Formula, Symmetry, Functional, Result
RbVO2(IO3)2, P-1, DFT (r2SCAN), max. phonon frequency 983 1/cm; frequency of the highest longitudinal optical (LO) mode at the Γ point 983 1/cm; centroid of the phonon DOS 348 1/cm; first-moment Debye temperature 668 K; maximum phonon gap 86 1/cm; vibrational zero-point energy 64.8 meV atom⁻¹
SrS2C2N2, "C2/c, no. 15", DFT (r2SCAN), max. phonon frequency 2133 1/cm; frequency of the highest longitudinal optical (LO) mode at the Γ point 2133 1/cm; centroid of the phonon DOS 455 1/cm; first-moment Debye temperature 873 K; maximum phonon gap 1269 1/cm; vibrational zero-point energy 84.6 meV atom⁻¹
MgSrBaAs2, "Cmc21, no. 36", r2SCAN+rVV10, max. phonon frequency 287 1/cm; frequency of the highest longitudinal optical (LO) mode at the Γ point 287 1/cm; centroid of the phonon DOS 137 1/cm; first-moment Debye temperature 262 K; maximum phonon gap 24 1/cm; vibrational zero-point energy 25.4 meV atom⁻¹
Mn2Ba3S6, "I4/mmm, no. 139", r2SCAN+rVV10, max. phonon frequency 348 1/cm; centroid of the phonon DOS 160 1/cm; first-moment Debye temperature 308 K; maximum phonon gap 0 1/cm; vibrational zero-point energy 29.8 meV atom⁻¹; specific isochoric heat capacity cv at T = 298 K 0.362 J/(g K)
NiCa2TeO6, "P21/c, no. 14", r2SCAN+U, max. phonon frequency 738 1/cm; frequency of the highest longitudinal optical (LO) mode at the Γ point 729 1/cm; centroid of the phonon DOS 353 1/cm; first-moment Debye temperature 677 K; maximum phonon gap 50 1/cm; vibrational zero-point energy 65.6 meV atom⁻¹
PtSeS, "P21/m, no. 11", r2SCAN+rVV10, max. phonon frequency 336 1/cm; frequency of the highest longitudinal optical (LO) mode at the Γ point 330 1/cm; centroid of the phonon DOS 208 1/cm; first-moment Debye temperature 399 K; maximum phonon gap 50 1/cm; vibrational zero-point energy 38.7 meV atom⁻¹
AgSiF5, C2/c, DFT (r2SCAN), max. phonon frequency 891 1/cm; frequency of the highest longitudinal optical (LO) mode at the Γ point 891 1/cm; centroid of the phonon DOS 347 1/cm; first-moment Debye temperature 665 K; maximum phonon gap 65 1/cm; vibrational zero-point energy 64.5 meV atom⁻¹
Ni2Mn3, "P4/mmm, no. 123", DFT (r2SCAN), max. phonon frequency 292 1/cm; centroid of the phonon DOS 197 1/cm; first-moment Debye temperature 378 K; maximum phonon gap 0 1/cm; vibrational zero-point energy 36.6 meV atom⁻¹; specific isochoric heat capacity cv at T = 298 K 0.408 J/(g K)